{"formula": "the reaction CH2CC* → CH2* + C2* on Al-terminated Ni2Al3(10-11)", "xc": "rev-vdW-DF2", "remark": "not checked against measurements", "reaction energy (each species adsorbed separately) [eV]": 0.25}
{"formula": "the reaction NH3* → NH2* + H* on Ir(111) precovered with 1.9 CH2CHCH2 per nm²", "case": "1.03 nm² cell", "xc": "optB88-vdW//rev-vdW-DF2", "remark": "not checked against measurements", "reaction energy (each species adsorbed separately) [eV]": 0.26}
{"formula": "surface dissociation step CH4* + * → CH3* + H* on Si/Ti-terminated Ti5Si3(0001)", "xc": "RPBE//rev-vdW-DF2", "remark": "not checked against measurements; the program warned about an electronic state", "reaction energy (each species adsorbed separately) [eV]": -1.42}
{"formula": "decomposition of adsorbed cyclo[CH2CH2CH2CHCHCH] to adsorbed 1,3-cyclohexadiene and adsorbed H on Rh(100)", "case": "chd: 1,3-cyclohexadiene", "xc": "optB88-vdW//rev-vdW-DF2", "remark": "not checked against measurements", "reaction energy (each species adsorbed separately) [eV]": -0.31}
{"formula": "reaction Al(N(CH3)2)2I* → Al(N(CH3)2)I* + N(CH3)2* on Al/Cu-terminated η2-CuAl(001) (axes b < c < a)", "xc": "r2SCAN+rVV10//rev-vdW-DF2", "remark": "this method puts whole depositions too far uphill", "reaction energy (each species adsorbed separately) [eV]": 0.39}
{"formula": "conversion of adsorbed N2O to adsorbed NO plus adsorbed nitrogen on Ru(0001) covered beforehand by 1.3 DMPD per nm²", "case": "1.59 nm² cell, dmpd: 2,4-dimethylpentadienyl", "xc": "r2SCAN+rVV10//rev-vdW-DF2", "remark": "not checked against measurements", "reaction energy (each species adsorbed separately) [eV]": -2.21}